According to r2SCAN, marcasite-type FeSe₂ (Pnnm) has a D_calc of 7.19 g/cc, a signed distance to the hull of all other phases (positive above) of 21 meV per atom and a cohesive energy per atom of 3.54 eV per atom. Experimentally, it has a density of 7.12 g/cm³ (marcasite, X-ray diffraction). At the r2SCAN+rVV10 level, AgInAl4Te8 (C2) shows a D_calc of 5.02 g/cc, a signed distance to the hull of all other phases (positive above) of -6 meV per atom and a cohesive energy per atom of 3.39 eV per atom. According to r2SCAN, BeB₂S₄ (I4̄2m) has a D_calc of 2.70 g/cc and a cohesive energy per atom of 4.61 eV per atom. At the r2SCAN level, sinoite (Si₂ON₂) shows a D_calc of 2.80 g/cc, a signed distance to the hull of all other phases (positive above) of -26 meV per atom and a cohesive energy per atom of 6.18 eV per atom. As measured, it has a density of 2.8 g/cm³ (theoretical (fully dense) density). According to r2SCAN, MgTiSb₂O₈ (Immm) has a D_calc of 5.54 g/cc, a signed distance to the hull of all other phases (positive above) of 29 meV per atom and a cohesive energy per atom of 5.12 eV per atom. At the r2SCAN level, ordered Hf₀.₅Ti₀.₅O₂ (Pca2₁) shows a D_calc of 7.19 g/cc, a signed distance to the hull of all other phases (positive above) of 51 meV per atom and a cohesive energy per atom of 7.25 eV per atom. Experimentally, Hf0.5Ti0.5O2 (Pbcn) has a density of 7.21 g/cm³. According to r2SCAN, Ni₂BeSi₃ (P4̄m2) has a D_calc of 4.73 g/cc, a cohesive energy per atom of 4.88 eV per atom and a DOS at the Fermi level of 0.264 per eV per atom. According to LAK, LiLa₃Se₄ (I4/mmm) has a D_calc of 5.34 g/cc and a DOS at the Fermi level of 0.42 per eV per atom. At the r2SCAN+rVV10 level, AlSi2C2N (P3m1) shows a D_calc of 3.24 g/cc, a signed distance to the hull of all other phases (positive above) of 36 meV per atom and a cohesive energy per atom of 6.34 eV per atom. According to r2SCAN+rVV10, Ge₃N₄ (I4̄3d) has a D_calc of 5.78 g/cc, a signed distance to the hull of all other phases (positive above) of 43 meV per atom and a cohesive energy per atom of 4.63 eV per atom. As measured, Ge3N4 (rhombohedral, R-3) has a density of 5.25 g/cm³ (pycnometry). According to r2SCAN, Ag₃Pb₂Sn₃P₆ (I4̄3m) has a D_calc of 6.39 g/cc and a cohesive energy per atom of 3.20 eV per atom. At the r2SCAN level, Ta₄TcC₄ (I4/m) shows a D_calc of 13.57 g/cc, a cohesive energy per atom of 8.21 eV per atom and a DOS at the Fermi level of 0.312 per eV per atom. According to PBEsol, NaPt3O6 (Cmmm) has a D_calc of 10.19 g/cc, a signed distance to the hull of all other phases (positive above) of -29 meV per atom and a DOS at the Fermi level of 0.33 per eV per atom. At the PBEsol level, SnC₂ (Pa3̄) shows a D_calc of 6.11 g/cc, a signed distance to the hull of all other phases (positive above) of 1057 meV per atom and a DOS at the Fermi level of 0.24 per eV per atom. At the r2SCAN+rVV10 level, CaPb₄Se₅ (I4/m) shows a D_calc of 7.38 g/cc, a signed distance to the hull of all other phases (positive above) of 9 meV per atom and a cohesive energy per atom of 3.81 eV per atom. At the r2SCAN level, MgZn₂BeTe₄ (I4̄) shows a D_calc of 4.96 g/cc, a signed distance to the hull of all other phases (positive above) of 28 meV per atom and a cohesive energy per atom of 2.83 eV per atom.